DFT results

Within r²SCAN on HSE06 geometries, a defect pair of antisite As on the Ga sublattice and the H interstitial in ZB gallium arsenide (charge 0, spin 1/2, about C3v symmetry, nucleus: As with 3 Ga at 2.45 to 2.46 Å and 1 As at 2.52 Å, with the most spin, mean of 3 alike) (remark: this charge is never the stable one) is found to have an arsenic-75 quadrupolar coupling constant C_Q of 94.3 MHz and a ∫(ρ↑ − ρ↓) dV over the atom's Voronoi cell of 0.182 electrons.